With r²SCAN+rVV10, we obtain for Mn at the coincidence interface between Ru(0001) and bilayer graphene (ground-state site, one solute per 0.82 nm², 13:16 surface-cell ratio, relative rotation 13.9°, graphene under -1% and -1% strain) (remark: an idealized interface, with no sites tried inside the graphene) a closest Mn-Ru separation at the solute atom of 2.64 Å, a closest Mn-C separation at the solute atom of 2.85 Å, a Bader partial charge of the Mn impurity atom of 0.76 e, a magnetic moment of the Mn solute (Hirshfeld) of 3.71 μ_B and a Voronoi volume VV of solute Mn of 14.7 Å3.